| formula | space group | case | functional | E$_{f}$ [eV] |
|---|---|---|---|---|
| Sr$_{4}$Bi$_{2}$Se | I-42d | V$_{Se}^{0}$ defect, selenium chemical potential at its upper limit | r²SCAN | 4.8 |